When substitutional Sc on the Ti site (Sc$_{Ti}$) in Ta$_5$Ti$_2$C$_7$ (R$\bar{3}$m, #166) (16.7% Sc) is calculated with r2SCAN+SOC, the DOS near E$_F$ (about ±0.4 eV) is 0.271 states/eV per atom.
We ran HSEsol on YRh$_2$As$_2$ (P4/nmm, #129) and found that its DOS near E$_F$ (about ±0.4 eV) is 0.415 states/eV per atom.
When Mo substituting for W (15-fold site) in W3FeB3 (Cmcm) (1 in 18) is calculated with r2SCAN+SOC, the DOS near E$_F$ (about ±0.4 eV) is 0.493 states/eV per atom.
When substitutional Li on the Sc site (Li$_{Sc}$) in discandium carbide (P$\bar{3}$m1, #164) (1 in 18) is calculated with r2SCAN meta-GGA, the DOS near E$_F$ (about ±0.4 eV) is 0.650 states/eV per atom.
We ran HSEsol on V substituting for Nb in HfTaNb (P3m1) (1 in 9) and found that its DOS near E$_F$ (about ±0.4 eV) is 0.961 states/eV per atom.
We ran DFT-LDA on CaAgPb$_2$ (P4/nmm, #129) and found that its DOS near E$_F$ (about ±0.4 eV) is 0.485 states/eV per atom.
When substitutional Br on the Se site (Br$_{Se}$) in Sc$_5$SeS$_4$ (R$\bar{3}$m, #166) (1 in 4) is calculated with HSEsol, the DOS near E$_F$ (about ±0.4 eV) is 0.426 states/eV per atom.
When Hf substituting for Ti (next to 3 C) in Ti5Al2C2N (R-3m) (1 in 20) is calculated with DFT (PBEsol), the DOS near E$_F$ (about ±0.4 eV) is 0.383 states/eV per atom.
When Ba3Zn2Sn3Pb (Cm) is calculated with HSE06 hybrid DFT, the DOS near E$_F$ (about ±0.4 eV) is 0.224 states/eV per atom and the Ba$_3$Zn$_2$Sn$_4$–Ba$_3$Zn$_2$Pb$_4$ mixing energy (C2/m endmembers as reference) is 6.351 meV atom⁻¹.
We ran HSE06 hybrid DFT on In$_2$PAs (P4/mmm, #123) and found that its DOS near E$_F$ (about ±0.4 eV) is 0.445 states/eV per atom.
We ran r2SCAN+D3(BJ)-ATM on Ta4MoWO12 (C2/m) and found that its DOS near E$_F$ (about ±0.4 eV) is 0.241 states/eV per atom, its near-E$_F$ spin polarization is 32.40 % and its maximum site-projected spin moment is 1.958 Bohr magnetons.
We ran r2SCAN meta-GGA on substitutional Cu on the Rh site (Cu$_{Rh}$) in NbRhCo$_2$ (P4/mmm, #123) (1 in 8) (remark: doubtful: the cells may differ in a second way, such as a distortion that only some of them made, so their differences needn't come from the stated change) and found that its DOS near E$_F$ (about ±0.4 eV) is 0.765 states/eV per atom.
When MgFeNi2C (P4/mmm) is calculated with WC, the DOS near E$_F$ (about ±0.4 eV) is 0.737 states/eV per atom, the near-E$_F$ spin polarization is -8.18 % and the maximum site-projected spin moment is 0.398 Bohr magnetons.
When a neutral vacancy on the Mo sublattice (V$_{Mo}$) (site 3 of 3) in Hf$_2$TiMo$_3$N$_6$ (P1, #1) (36-atom cell) is calculated with HSE06 hybrid DFT, the DOS near E$_F$ (about ±0.4 eV) is 0.234 states/eV per atom.
We ran r2SCAN meta-GGA on neutral Sb on the Ti site (Sb$_{Ti}$) in TiNi$_9$Sb$_2$ (P4/mmm, #123) (48-atom cell) and found that its DOS near E$_F$ (about ±0.4 eV) is 0.659 states/eV per atom.
When Sc$_6$Ru$_3$Ir$_2$ (Immm, #71) is calculated with WC, the DOS near E$_F$ (about ±0.4 eV) is 0.583 states/eV per atom.
We ran DFT (PBEsol) on Ru5Ni2Pt (Cm) and found that its DOS near E$_F$ (about ±0.4 eV) is 1.258 states/eV per atom and its Ru$_5$Pt$_3$–Ru$_5$Ni$_3$ mixing energy (C2/m endmembers as reference) is 3.887 meV atom⁻¹.
When ZrIr$_6$Al$_5$ (Cmmm, #65) is calculated with DFT-LDA, the DOS near E$_F$ (about ±0.4 eV) is 0.275 states/eV per atom.
We ran rev-vdW-DF2 on Zr$_3$NbCu$_2$ (P4/mmm, #123) and found that its DOS near E$_F$ (about ±0.4 eV) is 1.170 states/eV per atom.
When YIrBi (P31m, #157) is calculated with r2SCAN+SOC, the DOS near E$_F$ (about ±0.4 eV) is 0.461 states/eV per atom.
When Na$_3$B$_{20}$ (P2/m, #10) is calculated with DFT (PBEsol), the DOS near E$_F$ (about ±0.4 eV) is 0.094 states/eV per atom.
When a neutral vacancy on the Ti sublattice (V$_{Ti}$) (site 2 of 2) in WTi$_3$O$_8$ (C2/m, #12) (36-atom cell) is calculated with DFT (PBEsol), the DOS near E$_F$ (about ±0.4 eV) is 0.361 states/eV per atom, the net spin magnetisation per cell is 0.000 Bohr magnetons and the maximum site-projected spin moment is 0.000 Bohr magnetons.
When substitutional Ni on the Cu site (Ni$_{Cu}$) in CuFeCoGe$_2$ (P2/c, #13) (1 in 6) is calculated with HSE06 hybrid DFT, the DOS near E$_F$ (about ±0.4 eV) is 0.279 states/eV per atom.
When TaW$_3$Mo$_4$ (Pmmm, #47) is calculated with HSE06 hybrid DFT, the DOS near E$_F$ (about ±0.4 eV) is 0.366 states/eV per atom.
We ran r2SCAN meta-GGA on a neutral vacancy on the Pd sublattice (V$_{Pd}$) (next to 2 In, 8 Pd and 2 Ti) in TiPd$_6$In (P4/mmm, #123) (32-atom cell) and found that its DOS near E$_F$ (about ±0.4 eV) is 0.409 states/eV per atom.
When a neutral vacancy on the Au sublattice (V$_{Au}$) (site 1 of 4) in Au$_4$Ga$_3$Sn$_3$ (P3m1, #156) (40-atom cell) is calculated with v2-sregTM, the DOS near E$_F$ (about ±0.4 eV) is 0.366 states/eV per atom.
We ran HSE06 hybrid DFT on Zn substituting for Pd in BaPdNiGa (R3m) (1 in 8) and found that its DOS near E$_F$ (about ±0.4 eV) is 0.429 states/eV per atom.
We ran HSE06 hybrid DFT on Cl substituting for F (site 1 of 6) in PdAgF6 (P-1) (1 in 36) (remark: doubtful: the average over energy may be far from the value at the Fermi level itself, and can even change the other way) and found that its DOS near E$_F$ (about ±0.4 eV) is 0.330 states/eV per atom.
We ran r2SCAN+SOC on a neutral Hf vacancy (next to 9 Ag and 1 Pd) in Hf2PdAg3 (P4mm) (24-atom cell) and found that its DOS near E$_F$ (about ±0.4 eV) is 0.412 states/eV per atom.
When Hg substituting for Ag in AgCu2SbSe4 (I-42m) (1 in 4) is calculated with r2SCAN-L, the DOS near E$_F$ (about ±0.4 eV) is 0.310 states/eV per atom.
When a neutral vacancy on the Ni sublattice (V$_{Ni}$) (site 3 of 3) in PtNi$_5$Al$_6$ (P4/mmm, #123) (48-atom cell) is calculated with r2SCAN+rVV10, the DOS near E$_F$ (about ±0.4 eV) is 0.401 states/eV per atom.
We ran DFT (PBEsol) on neutral Cu on the Pt site (Cu$_{Pt}$) (next to 4 Hf and 8 Pt) in HfPt$_6$Cu (P4/mmm, #123) (32-atom cell) and found that its DOS near E$_F$ (about ±0.4 eV) is 0.743 states/eV per atom.